Simulation summary

Q: What does r2SCAN shifted to the HSE06 gap + spin-orbit coupling give for SrLa2Te4 (space group I-42d)?
A: The calculated absorption onset relative to the band gap is 0.27 eV, the photon energy hν at the 10 per micron onset of direct absorption is 2.37 eV, the optical absorption coefficient for vertical transitions at a wavelength of 589 nm is 3.7 per μm and the η_max of an ideal 0.5 μm thick solar cell (direct transitions only) is 21.9 %.